When amorphous In-Zn oxide (In:Zn = 5:1) is calculated with DFT-HSE06 (remark: a learned potential made the glass), the In-projected weight of the lowest unoccupied molecular orbital (LUMO) is 42 %, the Zn-projected weight of the lowest unoccupied molecular orbital (LUMO) is 6 % and the O-projected weight of the lowest unoccupied molecular orbital (LUMO) is 52 %.

We ran DFT-HSE06 on amorphous In_5Sc_1O_x (remark: a learned potential made the glass; not checked against measurements) and found that its In-projected weight of the lowest unoccupied molecular orbital (LUMO) is 42 %, its Sc-projected weight of the lowest unoccupied molecular orbital (LUMO) is 2 % and its O-projected weight of the lowest unoccupied molecular orbital (LUMO) is 55 %.

When non-crystalline In-Ga-Zn oxide with In, Ga and Zn in a 2:1:1 molar ratio is calculated with DFT-HSE06 (remark: a learned potential made the glass), the In-projected weight of the lowest unoccupied molecular orbital (LUMO) is 30 %, the Ga-projected weight of the lowest unoccupied molecular orbital (LUMO) is 8 %, the Zn-projected weight of the lowest unoccupied molecular orbital (LUMO) is 10 % and the O-projected weight of the lowest unoccupied molecular orbital (LUMO) is 51 %.

When non-crystalline In-W-Zn oxide with In, W and Zn in a 3:1:2 molar ratio is calculated with DFT-HSE06 (remark: a learned potential made the glass; not checked against measurements), the In-projected weight of the lowest unoccupied molecular orbital (LUMO) is 32 %, the W-projected weight of the lowest unoccupied molecular orbital (LUMO) is 3 %, the Zn-projected weight of the lowest unoccupied molecular orbital (LUMO) is 12 % and the O-projected weight of the lowest unoccupied molecular orbital (LUMO) is 53 %.